## MnGe₄SSe₄ (space group No. 160)
PET-OMat-S (machine-learned potential) results
remark: not the ground state
frequency of the lowest Γ-point optical mode (negative values denote imaginary frequencies): 24.74 cm^-1